DFT results

We ran PBE on Sn3La5 (space group I4/mcm, no. 140) and found that its net magnetization is 0.0 Bohr magnetons per atom. We ran r2SCAN+D4 on P3N5H4Br6 (space group P1, no. 1) and found that its net magnetization is 0.0 Bohr magnetons per atom. When HgCuRbF6 (space group Imma, no. 74) is calculated with r2SCAN, the net magnetization is 0.0 Bohr magnetons per atom. We ran r2SCAN on ZrTh2S6 (space group P-62m, no. 189) and found that its net magnetization is 0.0 Bohr magnetons per atom. We ran PBE on NiOHCl (space group R3m, no. 160) and found that its net magnetization is 0.0 Bohr magnetons per atom. We ran HSE06 on OsRb2O4 (space group P-62m, no. 189) and found that its net magnetization is 0.0 Bohr magnetons per atom. We ran r2SCAN on Na2C2O5 (space group P21) and found that its net magnetization is 0.0 Bohr magnetons per atom. We ran r2SCAN on BeNi2Re2Si (space group Cmcm, no. 63) and found that its net magnetization is 0.0 Bohr magnetons per atom.